DFT results

Crystal	Space group	Functional	Remark	B/G ratio	Longitudinal sound velocity [km/s]	Transverse elastic wave velocity vt [km/s]	Debye-averaged speed of sound [km/s]	Debye temperature θD [K]	Glass limit of κ_lat [W/m-K]	observed
HfMoN2	Pnma	DFT-r2SCAN	metallic, and in good metals electrons carry most of the heat	1.76	6.82	3.88	4.31	580	1.7	-
Na4Ga3Ge3O12Cl	P-43n	DFT-r2SCAN	-	2.72	5.07	2.52	2.83	331	0.87	-
La2CuPtO6	C2/m	DFT-r2SCAN	-	4.29	4.89	2.06	2.33	298	0.93	-
Cr2ZrO8	Pmn2_1	DFT-r2SCAN	-	1.80	4.18	2.36	2.63	302	0.74	-
DyNiIn	P-62m	DFT-r2SCAN	metallic, and in good metals electrons carry most of the heat	3.28	3.77	1.75	1.98	217	0.55	-
LaYAg4	Cmmm	DFT-r2SCAN	metallic, and in good metals electrons carry most of the heat	3.28	3.56	1.66	1.87	196	0.48	-
Rh3PdGe4	Pm	DFT-r2SCAN	metallic, and in good metals electrons carry most of the heat	2.22	5.28	2.80	3.13	375	0.98	-
C17H21N	P-1	r2SCAN+rVV10	-	2.31	3.71	1.94	2.17	321	1.0	-
arsenic(III) oxide	P2_1	r2SCAN+rVV10	-	1.46	3.07	1.83	2.03	240	0.59	As2O3 (phase not stated): Debye temperature = 140 K (calorimetric)
Zr4ZnGa	P4/mcc	DFT-r2SCAN	metallic, and in good metals electrons carry most of the heat	3.13	4.71	2.23	2.51	274	0.69	-
RbGa2P5O16	Pc	DFT-r2SCAN	-	1.46	5.69	3.40	3.76	471	1.2	-
Ag2HgSnTe2S2	C2	r2SCAN+rVV10	-	3.36	3.10	1.43	1.61	158	0.36	-
NdBC	P2_12_12_1	DFT-r2SCAN	metallic, and in good metals electrons carry most of the heat	1.81	5.61	3.16	3.52	428	1.1	-
Cr3Co	Pm-3n	DFT-r2SCAN	metallic, and in good metals electrons carry most of the heat	1.23	5.99	3.74	4.12	541	1.5	-
TiSnGeO6	P-31c	DFT-r2SCAN	-	1.94	8.00	4.42	4.92	670	2.0	-
Pd9AuGa2	P4/mmm	DFT-r2SCAN	metallic, and in good metals electrons carry most of the heat	4.46	4.38	1.82	2.06	249	0.74	-
Sr4Zn3Ga	Pmm2	DFT-r2SCAN	metallic, and in good metals electrons carry most of the heat	2.14	3.36	1.80	2.01	190	0.39	-
YAl6	P4/nbm	DFT-r2SCAN	metallic, and in good metals electrons carry most of the heat	2.25	6.25	3.30	3.69	410	0.99	-
C8H24Cl2N4	P2_1/c	r2SCAN+rVV10	-	2.16	3.97	2.12	2.37	346	1.1	-
Mg3Sn	P63/mmc	DFT-r2SCAN	metallic, and in good metals electrons carry most of the heat	3.19	4.32	2.03	2.28	242	0.59	-
ScRuRhSi2	I-4m2	DFT-r2SCAN	metallic, and in good metals electrons carry most of the heat	2.03	6.70	3.65	4.07	486	1.3	-
Y4IrAu3	P4/mmm	DFT-r2SCAN	metallic, and in good metals electrons carry most of the heat	3.05	3.73	1.78	2.00	212	0.51	-
C10H12CuN2O8S2	P2_1/c	r2SCAN+rVV10	-	2.68	4.23	2.11	2.37	331	1.0	-
Sr3Ca7	C2/m	DFT-r2SCAN	metallic, and in good metals electrons carry most of the heat	2.10	3.63	1.96	2.18	180	0.32	-